{"formula": "monoclinic Sc2InGaN4", "sg": "C2, no. 5", "xc": "DFT-PBE", "E_f [eV per atom]": -0.81}
{"formula": "rhombohedral SnVN2", "sg": "R-3m, no. 166", "xc": "PET-OMat-S (machine-learned potential)", "E_f [eV per atom]": -0.15}